Computed values

[r2SCAN+U] SrBiVO5 in Pbca: net spin moment = 0.0 μ_B/atom
[r²SCAN] Hf4FeSn2 in I4/mcm: largest local moment = 1.77 μ_B, μ0M = 0.00 T, magnitude of the spin polarisation P at the Fermi energy = 17 %, energy by which FM order is favored over the best competing order = 17 meV per magnetic atom
[r²SCAN] BaThN2 in P63/mmc: volume = 20 Å³ per atom
[r²SCAN] InS in Pnnm: ρ_calc = 4.91 g/cm3, energy relative to competing phases = -37 meV atom⁻¹, cohesive energy = 3.38 eV per atom; vs measured: density = 5.18 g/cm³
[r²SCAN] Ca2Ni6SiC in R-3m: net spin moment = 0.0 μ_B/atom
[PBE0] Mg2CdSe3 in Cc: calculated direct band gap = 3.47 eV, ρ_calc = 4.06 g/cm3, energy relative to competing phases = 5 meV atom⁻¹
[r²SCAN] B2 HfCo in Pm-3m, (110) surface: work function φ = 4.1 eV
[r²SCAN] Ba4AlSi3 in Pmm2, (010) facet (remark: on the BaSi side of (010), N next to Ba, H to Ba and Si): r2SCAN activation energy for dissociation of adsorbed NH3 = 0.69 eV, ETS for NH3 dissociation in r2SCAN = -0.126 eV
[DD-r2SCANH with spin-orbit coupling] K2Nb3F9 in P-1: DD-r²SCANH direct–fundamental gap difference Eg,dir − Eg = 0.00 eV
[r2SCAN+U, at the ground state's structure] Rb4Ca3F10 in I4/mmm: Eu²⁺ 5d level depth below the CBM (est.) = -0.21 eV
[r²SCAN] anti-bixbyite Zn3N2, spin polarization neglected: formation energy per atom = 0.0 eV per atom; vs measured: Zn3N2 (Ia-3): formation enthalpy = -5.4 kcal/mol (298.15 K)
[r²SCAN] La4Co2Sn5 in Amm2, (001) facet: non-dissociative H2O adsorption energy with the r2SCAN functional = -0.69 eV